Calculated properties

r2SCAN+rVV10 predicts that tetragonal MgTa2O6 (100) on cubic CaO (100) has a work of separation W_sep of 0.658 J m⁻², a shortest interatomic distance across the interface of 1.97 Å and an interface dipole barrier of 2.20 eV.
r2SCAN+rVV10 gives rhombohedral AlF3 (10-14) on cubic RbBr (100), fit 4 a work of separation W_sep of 0.435 J m⁻², a shortest interatomic distance across the interface of 2.48 Å and an interface dipole barrier of 2.67 eV.
r2SCAN+rVV10 predicts that the Cu (001)–TaN-terminated Ta2N (−12−11) (ε-Fe2N type) interface has a work of separation W_sep of 3.35 J m⁻², an adhesion energy Wad (capped at twice the metal's surface energy) of 3.35 J m⁻², an equilibrium wetting angle θeq of 48.9 degrees and an interface distance d_int of 2.08 Å.
r2SCAN+rVV10 predicts that a bilayer of AgAlP2Se6 (remark: this method failed a lab check: work of separation) has an ideal work of separation of 0.253 J m⁻².
r2SCAN+rVV10 gives cubic ZnTe (110) on cubic ZrO2 (110) a work of separation W_sep of 0.750 J m⁻², a shortest interatomic distance across the interface of 1.86 Å and an interface dipole barrier of 1.42 eV.
r2SCAN+rVV10 gives tetragonal CoPt (100) on cubic TmNiSb (110) (remark: this method failed a lab check: work of separation) a work of separation W_sep of 3.67 J m⁻².
r2SCAN+rVV10 predicts that tetragonal PrOI (001) on hexagonal SrCuAs (10-10) has a work of separation W_sep of 0.403 J m⁻², a shortest interatomic distance across the interface of 2.76 Å and an interface dipole barrier of -0.330 eV.
r2SCAN+rVV10 gives orthorhombic MgGeN2 (120) on orthorhombic KCuO2 (010), fit 2 a work of separation W_sep of 0.463 J m⁻², a shortest interatomic distance across the interface of 2.21 Å and an interface dipole barrier of 2.11 eV.